Within HSE06 hybrid DFT, substitutional Sc on the Ga site adjacent to substitutional Mn on the Ga site in wurtzite gallium mononitride (space group P6_3mc) (charge -1, spin 5/2, about Cs symmetry, nucleus: Ga with 4 N at 1.91 to 1.96 Å, 3.21 Å from the atom with the most spin, mean of 4 alike) (remark: the isotropic part lacks core polarization) is found to have a smallest-magnitude principal value of the ⁶⁹Ga hyperfine tensor of 8.84 MHz, a gallium-69 hyperfine parameter along the principal axis of second-strongest coupling of 9.51 MHz and a ⁶⁹Ga A-tensor eigenvalue of largest magnitude of 11.0 MHz.